DFT results

otherwise bare TaC(100) slab with adsorbed methanol, coverage 0.78 per nm², intact by rev-vdW-DF2 => shortest O(adsorbate)-Ta(surface) bond length 2.32 angstrom